Simulation summary

[r²SCAN] Si dangling bond with three C neighbors and an added F atom near the polar 4H-SiC/SiO2 interface in model 3, 0.7 Å deep in 4H-SiC, interface 1, Si-face (0001) 4H-SiC/SiO2 (remark: one site in one model; the site was built around H, so may be tight; a lower structure may be missing; not checked against measurements): binding energy (positive if bound) relative to interstitial F 7.1 Å into the 4H-SiC (Fermi level at the VBM of 4H-SiC) = 5.89 eV, binding energy (positive if bound) relative to interstitial F 7.1 Å into the 4H-SiC (Fermi level at mid-gap of 4H-SiC) = 6.76 eV, binding energy (positive if bound) relative to interstitial F 7.1 Å into the 4H-SiC (Fermi level at the CBM of 4H-SiC) = 5.29 eV